Relaxed structures from a DFT study of interstitial H near the interface of SiO2 on the polar faces of 4H-SiC (model 3)

They can include metastable forms and reference structures, such as a clean host or a free molecule. Learned potentials proposed many of the starting structures, and made any amorphous part.

A periodic cell (C91H9O62Si119, charge -1), relaxed in r2SCAN:
281
Lattice="11.0972 0 0 -0.4268 11.089 0 -0.2774 0.1456 26.3739" pbc="T T T"
C 4.129 4.494 0.59
C 3.278 7.48 0.573
C 0.042 0.048 0.728
C 8.036 0.784 0.656
C 5.035 1.521 0.682
C 1.965 2.18 0.735
C 10.135 3.007 0.712
C 7.14 3.76 0.663
C 1.161 5.215 0.728
C 6.318 6.704 0.741
C 5.513 9.64 0.66
C 9.304 5.961 0.777
C 0.338 8.167 0.773
C 8.514 8.981 0.804
C 2.418 10.405 0.819
Si 3.722 2.748 1.221
Si 9.777 1.258 1.26
Si 6.743 2.023 1.298
Si 0.732 3.492 1.322
Si 8.855 4.237 1.309
Si 5.856 4.978 1.293
Si 2.871 5.734 1.254
Si 8.036 7.199 1.326
Si 5.018 7.935 1.286
Si 4.194 10.88 1.267
Si -0.098 6.45 1.354
Si 2.034 8.652 1.359
Si 10.235 9.441 1.391
Si 7.178 10.18 1.357
Si 1.63 0.539 1.601
C 3.732 2.754 3.148
C 9.738 1.268 3.183
C 6.736 2.014 3.184
C 0.756 3.49 3.213
C 8.863 4.229 3.2
C 5.868 4.973 3.18
C 2.893 5.723 3.163
C -0.088 6.45 3.234
C 8.025 7.209 3.211
C 5.018 7.933 3.182
C 2.049 8.658 3.243
C 7.173 10.156 3.226
C 4.178 10.88 3.18
C 10.185 9.417 3.265
C 1.623 0.535 3.39
Si 6.31 0.291 3.839
Si 8.448 2.501 3.828
Si 5.446 3.248 3.81
Si 2.468 3.992 3.818
Si 7.586 5.467 3.828
Si 4.593 6.207 3.822
Si 6.733 8.424 3.838
Si 3.753 9.161 3.849
Si 3.354 1.04 3.871
Si 0.32 1.784 3.894
Si 10.574 4.727 3.851
Si 1.619 6.935 3.86
Si 9.735 7.686 3.865
Si 0.777 9.877 3.93
Si 8.889 10.645 3.861
C 6.315 0.286 5.729
C 8.449 2.501 5.723
C 5.456 3.246 5.707
C 2.475 3.988 5.719
C 10.583 4.726 5.742
C 7.59 5.465 5.721
C 4.6 6.206 5.717
C 1.623 6.939 5.749
C 6.736 8.417 5.729
C 3.754 9.164 5.742
C 8.883 10.637 5.749
C 3.346 1.035 5.752
C 0.333 1.775 5.77
C 9.732 7.681 5.751
C 0.775 9.889 5.798
Si 5.88 4.972 6.348
Si 1.629 0.542 6.391
Si 9.726 1.274 6.381
Si 6.738 2.013 6.35
Si 3.757 2.762 6.365
Si 0.77 3.501 6.38
Si 8.874 4.231 6.357
Si 2.9 5.709 6.369
Si -0.085 6.451 6.384
Si 8.022 7.188 6.364
Si 5.028 7.926 6.365
Si 2.055 8.658 6.4
Si 10.156 9.399 6.398
Si 7.171 10.139 6.366
Si 4.188 10.886 6.378
C 6.738 2.01 8.228
C 3.753 2.758 8.243
C 8.882 4.233 8.234
C 5.879 4.972 8.231
C 8.03 7.187 8.244
C 5.026 7.923 8.248
C 7.175 10.13 8.248
C 1.631 0.54 8.272
C 9.734 1.266 8.252
C 0.776 3.498 8.262
C 2.897 5.711 8.254
C -0.079 6.457 8.27
C 2.052 8.661 8.283
C 10.162 9.397 8.277
C 4.184 10.883 8.256
Si 8.021 0.773 8.872
Si 5.028 1.528 8.887
Si 2.058 2.268 8.913
Si 10.159 2.994 8.882
Si 7.172 3.739 8.856
Si 4.167 4.476 8.886
Si 1.194 5.223 8.908
Si 9.311 5.958 8.895
Si 6.324 6.701 8.866
Si 3.323 7.425 8.916
Si 0.346 8.178 8.938
Si 8.461 8.902 8.916
Si 5.464 9.647 8.882
Si 2.481 10.388 8.909
Si -0.505 11.121 8.904
C 8.017 0.764 10.739
C 7.167 3.75 10.721
C 6.33 6.71 10.737
C 5.028 1.531 10.769
C 2.063 2.272 10.815
C 10.158 2.982 10.755
C 4.153 4.479 10.77
C 1.187 5.224 10.8
C 9.324 5.953 10.777
C 3.316 7.419 10.821
C 8.475 8.893 10.823
C 5.464 9.642 10.761
C 2.487 10.386 10.796
C -0.494 11.114 10.779
C 0.357 8.184 10.852
Si 5.875 4.987 11.313
Si 1.633 0.534 11.416
Si 9.717 1.25 11.387
Si 6.761 2.03 11.368
Si 0.749 3.498 11.409
Si 8.874 4.209 11.39
Si 8.037 7.145 11.438
Si 5.039 7.916 11.387
Si 7.176 10.133 11.39
Si 4.198 10.886 11.393
Si 3.779 2.769 11.472
Si 2.878 5.689 11.467
Si -0.08 6.455 11.459
Si 2.069 8.681 11.488
Si 10.176 9.42 11.496
C 5.831 5.019 13.118
C 9.741 1.19 13.215
C 6.778 2.028 13.189
C 8.88 4.199 13.221
C 1.658 0.561 13.294
C 0.718 3.501 13.287
C 5.038 7.896 13.256
C 7.162 10.111 13.262
C 4.219 10.886 13.27
C 3.81 2.785 13.445
C 2.857 5.675 13.419
C -0.061 6.461 13.367
C 8.032 7.101 13.356
C 2.102 8.705 13.429
C 10.187 9.423 13.459
Si 6.348 0.35 13.794
Si 0.286 1.749 13.794
Si 6.755 8.353 13.843
Si 3.391 1.022 13.906
Si 5.671 3.339 13.917
Si 10.501 4.735 13.9
Si 7.514 5.26 13.899
Si 4.605 6.173 13.869
Si 8.509 2.44 14.035
Si 2.395 3.909 14.032
Si 1.635 6.979 14.025
Si 9.726 7.66 14
Si 3.876 9.173 13.963
Si 8.83 10.643 13.961
Si 0.83 9.978 14.052
C 6.761 4.165 15.335
O 6.406 0.481 15.421
O 0.17 1.803 15.412
O 3.429 0.849 15.536
O 10.264 4.887 15.535
O 4.649 6.115 15.514
H 9.712 7.639 15.484
O 6.702 8.233 15.471
O 4.245 9.179 15.599
O 8.502 10.671 15.602
O 2.055 3.651 15.676
O 1.685 7.158 15.675
O 1.032 10.232 15.703
H 6.116 4.787 15.913
H 7.375 3.581 16.012
Si 7.167 11.134 16.422
Si 1.02 2.633 16.493
Si 5.578 8.797 16.495
Si 2.401 0.171 16.582
Si 10.503 4.861 17.119
Si 4.617 6.174 17.123
Si 1.774 6.788 17.242
O 1.718 1.452 17.34
O 6.392 9.96 17.281
O 7.936 1.217 17.466
O -0.014 3.394 17.485
O 0.56 5.847 17.604
O 3.109 5.978 17.599
O 5.188 7.63 17.551
O 2.707 10.532 17.817
O 5.41 4.987 17.869
O 9.296 5.457 18.038
O 1.702 7.946 18.37
Si 7.576 1.706 18.934
O 6.969 3.205 18.95
Si 5.671 4.134 19.207
Si 9.601 6.243 19.45
Si 2.55 10.532 19.424
O 10.452 7.645 19.474
O 4.422 3.187 19.625
O 6.516 0.71 19.678
Si 0.851 8.248 19.722
O 8.955 1.692 19.793
O 3.797 9.605 19.922
O 1.119 9.857 19.869
O 8.146 6.636 20.021
O 3.047 0.936 20.071
O 10.402 5.148 20.364
O 5.959 5.185 20.407
O 5.859 7.856 20.515
Si 3.824 2.184 20.756
Si 6.747 6.537 20.806
Si 4.759 8.93 21.03
O 1.35 7.629 21.153
Si 6.261 0.609 21.285
Si 9.021 1.713 21.397
O 5.011 1.554 21.668
O 5.566 10.163 21.729
O 2.899 3.044 21.761
Si 10.341 4.495 21.836
O 9.387 3.196 21.89
O 10.104 0.668 21.983
O 7.582 1.23 21.991
O 2.771 5.698 22.087
O 3.804 8.126 22.05
Si 2.453 7.278 22.286
O 7.097 6.407 22.39
O 0.678 4.138 22.465
Si 2.282 4.253 22.627
O 9.646 5.592 22.777
O 8.747 9.636 23.243
Si 8.254 6.009 23.434
Si 9.499 11.064 23.424
O 2.007 7.597 23.853
O -0.125 11.032 24.091
O 2.708 4.19 24.206
O 8.665 7.283 24.322
Si 8.059 8.748 24.412
O 9.029 0.831 24.45
O 7.78 4.906 24.489
O 6.452 8.623 24.502
O 5.287 4.138 24.594
O 7.141 2.428 24.652
O 4.079 6.407 24.74
O 3.96 9.112 24.674
O 5.957 11.105 24.654
Si 3.167 7.731 25.038
Si 3.923 4.824 25.099
Si 7.593 0.99 25.179
Si 6.764 3.877 25.187
Si 5.385 9.674 25.18
Si 0.825 0.39 25.546
O 1.37 1.963 25.686
O 8.538 9.451 25.778
O 1.748 10.542 25.767
H 4.766 1.651 25.957
H 9.891 3.177 25.988
H 0.831 5.355 26.003
H 6.058 6.848 26.02
H 0.06 8.323 26.049
H 9.065 6.119 26.063

A periodic cell (C91H9O62Si119, net moment 1 μB), relaxed in r2SCAN:
281
Lattice="11.0972 0 0 -0.4268 11.089 0 -0.2774 0.1456 26.3739" pbc="T T T"
C 4.116 4.499 0.594
C 3.268 7.487 0.58
C 0.033 0.054 0.742
C 8.028 0.791 0.664
C 5.024 1.527 0.691
C 1.953 2.186 0.745
C 10.123 3.014 0.722
C 7.129 3.767 0.668
C 1.148 5.222 0.737
C 5.506 9.648 0.669
C 9.291 5.969 0.785
C 6.306 6.711 0.752
C 0.327 8.174 0.784
C 8.505 8.985 0.812
C 2.411 10.412 0.836
Si 3.71 2.754 1.226
Si 9.766 1.265 1.268
Si 6.732 2.03 1.3
Si 0.72 3.499 1.329
Si 8.842 4.244 1.314
Si 5.843 4.983 1.296
Si 2.859 5.741 1.257
Si 8.023 7.205 1.335
Si 5.007 7.943 1.292
Si 4.185 10.886 1.274
Si -0.111 6.457 1.36
Si 2.023 8.658 1.366
Si 10.223 9.447 1.399
Si 7.169 10.187 1.363
Si 1.619 0.545 1.613
C 9.722 1.276 3.194
C 6.72 2.022 3.192
C 3.715 2.761 3.158
C 0.739 3.498 3.224
C 8.846 4.236 3.21
C 5.852 4.979 3.188
C 2.877 5.729 3.172
C -0.105 6.457 3.245
C 8.009 7.215 3.223
C 5.003 7.939 3.192
C 7.159 10.162 3.236
C 4.163 10.887 3.191
C 2.033 8.663 3.254
C 10.169 9.424 3.277
C 1.607 0.543 3.403
Si 6.294 0.299 3.842
Si 8.431 2.509 3.832
Si 5.429 3.255 3.814
Si 2.45 3.999 3.823
Si 7.568 5.474 3.833
Si 4.577 6.213 3.827
Si 6.717 8.43 3.844
Si 3.338 1.047 3.877
Si 0.303 1.792 3.9
Si 10.556 4.735 3.856
Si 1.602 6.941 3.866
Si 9.718 7.693 3.873
Si 3.737 9.166 3.854
Si 0.762 9.883 3.935
Si 8.873 10.653 3.867
C 6.294 0.295 5.737
C 8.428 2.51 5.734
C 5.434 3.254 5.717
C 2.451 3.996 5.731
C 7.569 5.471 5.733
C 4.58 6.211 5.728
C 6.716 8.423 5.742
C 3.324 1.042 5.764
C 0.312 1.784 5.781
C 10.559 4.736 5.753
C 1.601 6.944 5.762
C 9.71 7.689 5.766
C 3.735 9.168 5.751
C 0.756 9.895 5.806
C 8.863 10.647 5.761
Si 1.605 0.546 6.392
Si 9.704 1.285 6.385
Si 6.715 2.023 6.352
Si 3.733 2.771 6.367
Si 0.744 3.51 6.384
Si 8.852 4.24 6.362
Si 5.859 4.978 6.354
Si 2.88 5.715 6.375
Si -0.108 6.459 6.392
Si 8 7.193 6.375
Si 5.008 7.93 6.371
Si 2.035 8.663 6.404
Si 10.138 9.41 6.4
Si 7.149 10.148 6.365
Si 4.165 10.89 6.378
C 6.711 2.021 8.239
C 8.855 4.242 8.25
C 5.857 4.975 8.246
C 1.6 0.544 8.28
C 9.706 1.282 8.267
C 3.723 2.768 8.252
C 0.742 3.51 8.275
C 2.876 5.717 8.267
C -0.105 6.465 8.288
C 8.006 7.192 8.267
C 5.004 7.923 8.262
C 2.029 8.666 8.293
C 10.14 9.411 8.284
C 7.147 10.14 8.25
C 4.155 10.884 8.259
Si 7.992 0.782 8.865
Si 4.995 1.528 8.871
Si 2.021 2.273 8.9
Si 10.125 3.011 8.897
Si 7.148 3.75 8.866
Si 4.148 4.486 8.898
Si 1.174 5.233 8.915
Si 9.288 5.959 8.909
Si 6.296 6.698 8.885
Si 3.299 7.431 8.925
Si 0.322 8.19 8.939
Si 8.438 8.918 8.904
Si 5.438 9.649 8.881
Si 2.45 10.392 8.91
Si 10.558 11.135 8.908
C 7.982 0.777 10.741
C 4.979 1.523 10.754
C 2.01 2.274 10.792
C 10.113 3.008 10.797
C 7.147 3.748 10.751
C 4.14 4.483 10.794
C 1.171 5.237 10.812
C 9.303 5.954 10.816
C 6.304 6.694 10.769
C 3.291 7.425 10.837
C 8.45 8.917 10.8
C 5.436 9.64 10.765
C 2.447 10.393 10.808
C 10.554 11.137 10.805
C 0.33 8.204 10.858
Si 6.692 2.019 11.318
Si 1.592 0.546 11.418
Si 9.675 1.269 11.386
Si 3.715 2.76 11.427
Si 0.728 3.513 11.406
Si 8.83 4.236 11.433
Si 5.864 4.968 11.378
Si 8.018 7.181 11.415
Si 5.016 7.911 11.398
Si 7.147 10.139 11.374
Si 4.163 10.876 11.388
Si 2.865 5.695 11.484
Si -0.087 6.477 11.465
Si 2.044 8.684 11.501
Si 10.142 9.431 11.496
C 6.67 2.008 13.15
C 5.851 4.944 13.223
C 7.137 10.128 13.245
C 1.591 0.57 13.303
C 9.656 1.249 13.277
C 3.715 2.745 13.332
C 0.72 3.516 13.28
C 8.928 4.277 13.345
C 8.04 7.184 13.281
C 5.03 7.881 13.27
C 4.18 10.868 13.272
C 2.861 5.67 13.447
C -0.044 6.513 13.366
C 2.086 8.711 13.453
C 10.16 9.455 13.464
Si 6.302 0.315 13.788
Si 0.249 1.79 13.817
Si 8.325 2.454 13.799
Si 6.747 8.38 13.822
Si 3.334 1.01 13.88
Si 5.457 3.241 13.894
Si 10.621 4.802 13.928
Si 4.622 6.147 13.893
Si 2.39 3.893 14.021
Si 7.479 5.462 13.991
Si 9.711 7.69 13.987
Si 3.861 9.154 13.985
Si 8.787 10.642 13.978
Si 1.654 6.989 14.068
Si 0.804 9.983 14.065
C 8.075 3.894 14.862
O 6.428 0.507 15.402
O 0.066 1.875 15.427
H 5.455 3.204 15.37
O 6.746 8.31 15.446
O 3.407 0.856 15.507
O 4.8 6.02 15.504
H 9.66 7.634 15.468
O 10.572 4.988 15.565
O 4.254 9.139 15.619
O 8.48 10.711 15.611
O 2.082 3.584 15.658
H 8.734 4.048 15.7
O 1.748 7.12 15.722
O 1.023 10.23 15.71
Si 7.136 11.12 16.449
Si 1.012 2.625 16.5
Si 5.605 8.769 16.5
Si 2.414 0.161 16.577
Si 4.797 6.083 17.101
Si 10.677 4.923 17.174
O 1.683 1.416 17.319
Si 1.942 6.765 17.296
O 6.36 9.964 17.301
O 7.927 1.244 17.434
O 0.011 3.401 17.511
O 5.336 7.555 17.529
O 3.287 5.949 17.599
O 0.781 5.786 17.745
O 5.617 4.87 17.758
O 2.774 10.557 17.792
O 9.43 5.567 17.988
O 1.857 7.945 18.396
Si 7.65 1.682 18.945
O 7.122 3.205 19.038
Si 5.8 4.126 19.18
Si 9.669 6.332 19.429
O 10.544 7.715 19.42
Si 2.629 10.573 19.407
O 4.534 3.202 19.589
O 6.565 0.703 19.668
Si 0.947 8.283 19.709
O 9.048 1.576 19.757
O 1.197 9.893 19.834
O 3.871 9.649 19.911
O 3.121 0.984 20.028
O 8.203 6.727 19.959
O 6.02 5.256 20.313
O 10.43 5.234 20.362
O 5.913 7.906 20.51
Si 3.903 2.223 20.729
Si 6.812 6.59 20.761
Si 4.81 8.967 21.037
O 1.396 7.67 21.151
Si 6.317 0.63 21.282
Si 9.098 1.691 21.363
O 5.073 1.585 21.654
O 2.976 3.095 21.716
O 5.612 10.194 21.749
O 9.458 3.195 21.779
Si 10.383 4.512 21.805
O 10.158 0.662 22.004
O 7.645 1.256 21.964
O 3.845 8.163 22.046
O 2.822 5.733 22.076
O 7.163 6.407 22.336
Si 2.497 7.309 22.284
O 0.731 4.154 22.401
Si 2.329 4.281 22.594
O 9.675 5.54 22.81
O 8.738 9.645 23.249
Si 8.278 6.003 23.424
Si 9.507 11.061 23.44
O 2.029 7.614 23.845
O -0.124 11.01 24.115
O 2.714 4.204 24.184
O 8.683 7.287 24.303
Si 8.062 8.745 24.415
O 9.038 0.838 24.461
O 7.753 4.931 24.486
O 6.455 8.619 24.516
O 5.276 4.128 24.603
O 7.154 2.438 24.656
O 3.965 9.121 24.684
O 5.967 11.108 24.66
O 4.084 6.413 24.754
Si 3.172 7.74 25.044
Si 3.917 4.829 25.098
Si 7.599 0.998 25.184
Si 6.758 3.884 25.188
Si 5.391 9.679 25.187
Si 0.821 0.391 25.56
O 1.359 1.967 25.698
O 8.54 9.443 25.787
O 1.745 10.548 25.785
H 4.753 1.655 25.966
H 9.88 3.183 25.997
H 0.816 5.361 26.012
H 6.048 6.855 26.03
H 9.048 6.129 26.07
H 0.048 8.33 26.06

A periodic cell (C91H9O62Si119, net moment 1 μB), relaxed in r2SCAN:
281
Lattice="11.0972 0 0 -0.4268 11.089 0 -0.2774 0.1456 26.3739" pbc="T T T"
C 4.123 4.498 0.595
C 3.272 7.485 0.579
C 0.037 0.053 0.735
C 8.031 0.789 0.661
C 5.029 1.526 0.687
C 1.959 2.185 0.74
C 10.129 3.013 0.718
C 7.135 3.765 0.667
C 1.154 5.221 0.733
C 6.312 6.71 0.747
C 5.508 9.646 0.665
C 9.298 5.967 0.782
C 0.332 8.173 0.779
C 8.508 8.985 0.809
C 2.414 10.411 0.829
Si 3.716 2.753 1.223
Si 9.771 1.264 1.263
Si 6.737 2.028 1.299
Si 0.726 3.498 1.324
Si 8.849 4.242 1.311
Si 5.85 4.982 1.294
Si 2.866 5.74 1.255
Si 8.029 7.205 1.33
Si 5.012 7.941 1.289
Si 4.189 10.885 1.27
Si -0.105 6.456 1.356
Si 2.028 8.658 1.363
Si 10.229 9.447 1.394
Si 7.173 10.185 1.359
Si 1.625 0.544 1.607
C 9.73 1.275 3.19
C 6.728 2.021 3.189
C 3.724 2.76 3.154
C 0.748 3.497 3.219
C 8.856 4.235 3.206
C 5.86 4.979 3.185
C 2.886 5.729 3.169
C -0.096 6.457 3.24
C 8.017 7.215 3.218
C 5.011 7.94 3.188
C 2.041 8.664 3.25
C 7.166 10.162 3.232
C 4.171 10.887 3.187
C 10.178 9.424 3.272
C 1.616 0.542 3.398
Si 6.302 0.297 3.84
Si 8.441 2.507 3.828
Si 5.439 3.255 3.81
Si 2.46 3.999 3.818
Si 7.578 5.474 3.828
Si 4.585 6.214 3.822
Si 6.725 8.431 3.839
Si 3.346 1.047 3.873
Si 0.312 1.791 3.896
Si 10.566 4.734 3.851
Si 1.611 6.942 3.861
Si 9.727 7.693 3.867
Si 3.744 9.168 3.851
Si 0.769 9.884 3.933
Si 8.881 10.651 3.863
C 6.305 0.293 5.735
C 8.44 2.509 5.729
C 5.446 3.253 5.712
C 2.466 3.996 5.726
C 10.574 4.735 5.747
C 7.581 5.473 5.726
C 4.59 6.214 5.721
C 6.726 8.425 5.735
C 3.744 9.173 5.748
C 3.335 1.042 5.76
C 0.324 1.784 5.777
C 1.613 6.947 5.755
C 9.723 7.69 5.758
C 0.765 9.898 5.806
C 8.873 10.645 5.756
Si 6.727 2.021 6.347
Si 5.87 4.98 6.345
Si 1.618 0.55 6.393
Si 9.716 1.282 6.38
Si 3.747 2.769 6.364
Si 0.761 3.509 6.379
Si 8.866 4.24 6.353
Si 2.89 5.718 6.367
Si -0.094 6.46 6.383
Si 8.013 7.196 6.362
Si 5.018 7.934 6.363
Si 2.045 8.666 6.401
Si 10.147 9.409 6.4
Si 7.161 10.147 6.365
Si 4.177 10.894 6.379
C 6.727 2.018 8.232
C 3.741 2.765 8.249
C 8.873 4.243 8.237
C 5.868 4.981 8.234
C 8.021 7.197 8.249
C 1.617 0.549 8.284
C 9.722 1.275 8.26
C 0.765 3.508 8.27
C 2.885 5.721 8.257
C -0.09 6.467 8.277
C 5.014 7.932 8.251
C 2.041 8.67 8.29
C 10.151 9.409 8.288
C 7.163 10.139 8.255
C 4.172 10.893 8.264
Si 7.162 3.747 8.844
Si 8.008 0.782 8.867
Si 5.017 1.537 8.884
Si 2.046 2.277 8.913
Si 10.148 3.004 8.878
Si 4.153 4.485 8.879
Si 1.184 5.234 8.908
Si 9.301 5.968 8.89
Si 6.312 6.713 8.86
Si 3.312 7.434 8.915
Si 0.335 8.188 8.939
Si 8.45 8.912 8.914
Si 5.451 9.655 8.882
Si 2.468 10.397 8.911
Si -0.519 11.133 8.908
C 8.004 0.774 10.745
C 7.161 3.754 10.714
C 6.319 6.721 10.733
C 5.015 1.54 10.781
C 2.049 2.283 10.822
C 10.145 2.992 10.761
C 4.139 4.488 10.768
C 1.176 5.237 10.806
C 9.314 5.965 10.786
C 3.303 7.43 10.826
C 8.461 8.903 10.83
C 5.45 9.651 10.766
C 2.471 10.399 10.806
C -0.513 11.13 10.802
C 0.343 8.197 10.86
Si 6.738 2.035 11.344
Si 5.864 4.995 11.284
Si 1.622 0.548 11.425
Si 9.705 1.259 11.377
Si 0.741 3.513 11.409
Si 8.867 4.233 11.362
Si 8.021 7.158 11.434
Si 5.025 7.923 11.386
Si 7.159 10.138 11.389
Si 4.183 10.891 11.398
Si 3.763 2.783 11.469
Si 2.868 5.7 11.468
Si -0.086 6.469 11.465
Si 2.057 8.691 11.491
Si 10.161 9.427 11.503
C 5.827 5.021 13.082
C 9.696 1.229 13.244
C 6.758 2.037 13.195
C 8.869 4.221 13.222
C 1.634 0.578 13.308
C 0.706 3.517 13.289
C 5.027 7.899 13.258
C 7.145 10.117 13.264
C 4.204 10.893 13.281
C 2.851 5.683 13.428
C -0.07 6.478 13.38
C 8.021 7.113 13.358
C 2.088 8.718 13.432
C 3.796 2.794 13.45
C 10.169 9.443 13.469
Si 6.33 0.34 13.805
Si 0.273 1.774 13.809
Si 8.456 2.5 13.849
Si 6.739 8.36 13.843
Si 3.374 1.03 13.919
Si 5.626 3.367 13.908
Si 10.507 4.757 13.91
Si 7.481 5.301 13.889
Si 4.609 6.166 13.856
Si 2.382 3.921 14.043
Si 1.638 6.993 14.037
Si 9.714 7.676 14.012
Si 3.861 9.171 13.971
Si 8.802 10.645 13.974
Si 0.818 9.988 14.063
H 8.509 2.454 15.32
C 6.748 4.168 15.256
O 6.425 0.52 15.424
O 0.102 1.842 15.421
O 3.421 0.853 15.544
O 10.223 4.864 15.537
O 4.769 6.017 15.48
H 9.694 7.651 15.495
O 6.705 8.249 15.469
O 4.235 9.157 15.604
O 8.475 10.702 15.61
O 2.034 3.64 15.676
O 1.721 7.177 15.68
O 1.021 10.24 15.71
H 6.96 3.979 16.299
Si 0.994 2.635 16.506
Si 5.561 8.756 16.501
Si 7.133 11.102 16.458
Si 2.398 0.169 16.594
Si 10.504 4.873 17.125
Si 4.678 6.083 17.085
Si 1.829 6.76 17.241
O 1.689 1.442 17.332
O 6.345 9.937 17.292
O 7.925 1.193 17.48
O -0.032 3.4 17.497
O 3.153 5.904 17.522
O 5.207 7.557 17.525
O 0.589 5.839 17.561
O 5.468 4.9 17.826
O 2.72 10.535 17.816
O 9.307 5.485 18.036
O 1.784 7.884 18.401
Si 7.592 1.678 18.962
O 7.009 3.186 18.977
Si 5.702 4.109 19.213
O 10.488 7.646 19.443
Si 2.573 10.53 19.43
Si 9.615 6.26 19.457
O 4.451 3.172 19.632
O 6.523 0.69 19.694
Si 0.89 8.228 19.721
O 8.98 1.645 19.795
O 1.144 9.838 19.846
O 3.823 9.609 19.921
O 8.165 6.663 20.024
O 3.059 0.935 20.069
O 5.975 5.201 20.371
O 10.413 5.158 20.36
O 5.87 7.862 20.514
Si 3.837 2.178 20.767
Si 6.761 6.546 20.803
Si 4.77 8.93 21.041
O 1.355 7.623 21.164
Si 6.272 0.601 21.306
Si 9.04 1.702 21.403
O 5.019 1.544 21.681
O 2.91 3.045 21.76
Si 10.349 4.495 21.832
O 5.576 10.157 21.751
O 9.398 3.195 21.865
O 10.12 0.665 21.998
O 7.595 1.231 21.994
O 2.784 5.696 22.091
O 3.809 8.125 22.051
Si 2.461 7.274 22.296
O 7.099 6.395 22.384
O 0.686 4.138 22.458
Si 2.289 4.251 22.629
O 9.646 5.585 22.773
O 8.739 9.637 23.25
Si 8.256 6.005 23.434
Si 9.501 11.059 23.438
O 2.008 7.596 23.858
O -0.126 11.021 24.104
O 2.708 4.188 24.209
O 8.664 7.282 24.317
Si 8.056 8.746 24.416
O 9.031 0.834 24.46
O 7.782 4.906 24.493
O 6.449 8.62 24.512
O 5.285 4.142 24.599
O 7.139 2.43 24.657
O 4.077 6.41 24.748
O 3.957 9.115 24.678
O 5.958 11.105 24.657
Si 3.165 7.734 25.043
Si 3.92 4.827 25.102
Si 7.592 0.992 25.183
Si 6.762 3.879 25.189
Si 5.383 9.676 25.183
Si 0.823 0.392 25.553
O 1.364 1.966 25.693
O 8.536 9.447 25.784
O 1.746 10.546 25.777
H 4.76 1.655 25.962
H 9.885 3.182 25.993
H 0.824 5.36 26.007
H 6.052 6.854 26.026
H 9.056 6.126 26.067
H 0.055 8.33 26.055
